Calculations on the Pt3B2 (01-12) surface in #167 with DFT-r2SCAN yield a workfunction of 5.3 eV. With r2SCAN+rVV10, we obtain for the Ag2Hg (0 3 1) surface in #71 a workfunction of 4.6 eV. With DFT-r2SCAN, we obtain for the (001) surface of MoTc2Ge in P42/mmc a workfunction of 4.4 eV. With DFT-r2SCAN, we obtain for the VB4 (1 0 1) surface in #71 a workfunction of 4.7 eV.